ordered GaTe0.25Se0.75 (Pmn2_1), V_Ga^0 (site 3 of 4), 32-atom cell; rVV10; calculated widest gap in the density of states around EF: 0.472 eV; calculated energy gap between occupied and unoccupied states: 0.000 eV
Al6Au3Co (P3m1); DFT (r2SCAN); enthalpy of formation: -0.41 eV per atom
ordered Hf0.25Ti0.75O2 (Cm), V_O^0 (site 1 of 8), 36-atom cell, from the pure elements; WC (remark: doubtful: it includes the strain energy of another functional's geometry); defect formation enthalpy ΔHf: 5.21 eV
AuCs3O (P6_3/mmc); TM; calculated widest gap in the density of states around EF: 1.317 eV; calculated energy gap between occupied and unoccupied states: 1.317 eV
Cu2ScMg (P6_3/mmc); DFT (r2SCAN); enthalpy of formation: -0.19 eV per atom
Sn6GaInPt4Sr4 (P1); DFT (r2SCAN) (remark: doubtful: it includes the strain energy of another functional's geometry); mixing enthalpy with respect to Cm Sr2Pt2InSn3 and Cm Sr2Pt2GaSn3: 1.488 meV atom⁻¹
Bi4STeSe4 (Cm); PBEsol+D3(BJ) (remark: doubtful: it includes the strain energy of another functional's geometry); enthalpy of formation: -0.37 eV per atom
SnInCu, slab model of the (101) surface, about 11 Å thick ({111} on the underlying cubic axes), with Bi for the outermost In; DFT (r2SCAN) (remark: doubtful); electronic density of states near the Fermi level (within about 0.2 eV): 0.416 states/eV per atom
Mn3Sn2 (R-3m); DFT (r2SCAN) (remark: not the ground state; doubtful); Voigt–Reuss–Hill shear modulus: 42.22 GPa; E_Hill: 101.0 GPa; elastic constant C11: 115.6 GPa; elastic constant C12: 37.86 GPa; elastic constant C13: 22.51 GPa; elastic constant C33: 103.7 GPa
SnGeSSe3 (P2_1/m), atomically thin sheet, 2 layers; HSE06+D3; E_vac − E_CBM: 5.41 eV
(110)-oriented Cu3CoSc4 surface (P4/mmm), 6.7 Å film; HISS; calculated VBM–CBM gap: 0.00 eV
PtIrRu4W2 (Amm2); DFT (LDA); enthalpy of formation: -0.25 eV per atom
CuIn2Bi2 (C2/c), neutral In interstitial, 30-atom cell, from the pure elements; optB88-vdW (remark: doubtful: it includes the strain energy of another functional's geometry); defect formation enthalpy ΔHf: 1.39 eV
Ag2BaSiSe2Te2 (Fmm2); SCAN; hole effective mass (harmonic mean over directions): 0.409 m_0
(110)-oriented AlWNbTi surface (F-43m), 6.7 Å film; hybrid DFT (HSE06); calculated VBM–CBM gap: 0.00 eV
Ba4Ag3Cu (Pmm2), neutral Ag-on-Cu antisite, 32-atom cell, from the pure elements; vdW-DF2 (remark: doubtful: it includes the strain energy of another functional's geometry); defect formation enthalpy ΔHf: -0.35 eV